Calculated properties

Crystal; Symmetry; System; Theory; Remark; Result
bare wurtzite ZnO(10-10); -; F atom (bonded to 2 Zn of the surface) of the adsorbed product of the step WF6 → WF5* + F*, coverage 0.75 per nm²; r2SCAN on r2SCAN+rVV10 geometries; the product may have lower forms; "ground-state Bader charge of F -0.74 e; Bader atomic charge q(F) in the core-hole final state, hole charge counted -0.01 e; screening electrons gained by the adsorbate with the core hole (Bader count, which overstates charge transfer) 0.23"
hexagonal La₂O₃; P-3m1, No. 164; Zr substituting for La next to F substituting for O, charge 0, on the O site with 6 La at 2.73 Å, atom: F with 5 La at 2.62 to 2.91 Å, 6 O at 2.95 to 3.20 Å and 1 Zr at 3.34 Å, part of the defect; r2SCAN; -; ground-state Bader charge of F -0.86 e
bare InP(110); -; "F atom (in F3S, which has no bond to the surface; bonded to S; F-S 1.58 Å; one of 2 alike) of reacted SF6 (split into F3S (with no bond to the surface), 2 × F (on In) and F (on P)), coverage 0.68 per nm²"; r2SCAN on r2SCAN+rVV10 geometries; "other products may be lower; less sure, as electrons probably drifted into a level that the hole pulls down"; "Bader atomic charge q(F) in the core-hole final state, hole charge counted 0.04 e; screening electrons gained by the adsorbate with the core hole (Bader count, which overstates charge transfer) 0.31"
clean In₂O₃(111) (bixbyite, space group Ia-3); -; F atom (bonded to 3 In of the surface) of reacted WF6 (split into F5W (on In and O) and F (on In)), adsorbate coverage of 0.56 per nm²; r2SCAN on r2SCAN+rVV10 geometries; other products may be lower; "ground-state Bader charge of F -0.78 e; Bader atomic charge q(F) in the core-hole final state, hole charge counted -0.04 e; screening electrons gained by the adsorbate with the core hole (Bader count, which overstates charge transfer) 0.24"